First-principles data

Q: What does r2SCAN give for lanthanum and niobium co-doped o-HfO2 (Pbcn), dopant contents 6.25% La and 6.25% Nb of cation sites (stress-free, one quasi-random Hf28La2Nb2O64 cell) (remark: not checked against measurements)?
A: The energy relative to the polar o-phase (Pca2_1) is 9.0 meV per formula unit.

Task: estimate the r2SCAN+rVV10 result for initially bare Ni(111), after adsorbing 14.4 S per nm² (0.62 nm² cell) (remark: a rebuilt layer, which a real surface needn't reach; this method missed its lab check on level shifts).
Answer: work function (WF) 5.36 eV and ΔWF vs. unmodified surface 0.41 eV

Q: What does r2SCAN with HSE06 band edges give for a Fe dopant on a Ga site (Fe_Ga) in beta-Ga2O3 (C2/m) (on the 4i site with 6 O neighbours at a mean 2.00 Å) (remark: less sure for a partly filled d or f shell; the carriers may be the host's own; a charge may not be stable; the host's gap may be too narrow; this method missed its lab check)?
A: The E(+2/+1) - E_VBM is 0.82 eV and the E_CBM - E(+2/+1) is 3.38 eV.

Q: What does transition-state theory on r2SCAN+rVV10 give for the etch step *ReF2 + *F → ReF3(g) (the Re is an adatom, and takes F from the terrace) on Re(0001) whose terrace holds 1.0 F atoms per nm² (1.05 nm² cell) (remark: not checked against measurements; the products lie above the transition state)?
A: The log10(k/s⁻¹) for barrier crossing at 25 °C is 1.8, the log10(k/s⁻¹) for barrier crossing at 250 °C is 6.7 and the log10(k/s⁻¹) for barrier crossing at 600 °C is 9.2.

Q: What does rev-vdW-DF2 give for the reaction TiBr4* + Si* → TiBr3* + SiBr* on Si-terminated C54-TiSi2(111) (remark: the barrier may be too low, as DFT didn't follow the whole path)?
A: The Ti-Br separation at the saddle point for the dissociating bond is 2.56 angstrom, the Br-Si bond length in the transition state (forming bond) is 2.84 angstrom, the transition-state imaginary-mode wavenumber with immobile slab atoms, sign dropped is 52 1/cm, the total net Bader charge of the adsorbed species in the TS geometry is -1.00 e and the zero-point energy correction to the forward activation energy is -0.01 eV.

Task: estimate the r2SCAN result for Al (Fm-3m) (remark: not checked against measurements).
Answer: bulk ballistic G/A along [1-21] (T = 300 K) 1.42 ×10¹⁵ S/m²

Q: What does rev-vdW-DF2 give for PH2_ads on ruthenium (0001) (remark: this method missed its lab check)?
A: The formation energy w.r.t. PH3(g) + H2(g) is -2.22 eV.

Task: estimate the rev-vdW-DF2 result for Ir(CH3CH(CH2)CH3)F5/IrAl(110) (Al/Ir-terminated) (remark: a bond is so stretched that an adsorbate may be little more than its pieces; some starts fell apart, so it may be short-lived).
Answer: total net Bader charge summed over the adsorbate atoms -2.11 e, work function change upon adsorption at one adsorbate per 1.79 nm² 0.56 eV and maximum harmonic vibrational wavenumber of the adsorbate 3064 1/cm